{"formula": "LaOs4As12", "sg": "Im-3", "case": "neutral Os-on-As antisite, 34-atom host supercell, chemical potentials taken from the elemental phases", "xc": "DFT-PBE", "formation energy [eV]": 2.41}
{"formula": "GaAl4Sb5", "sg": "Imm2", "case": "(100) surface, 6.5 Å thin film", "xc": "hybrid DFT (HSE06)", "electron affinity (EA) [eV]": 4.68}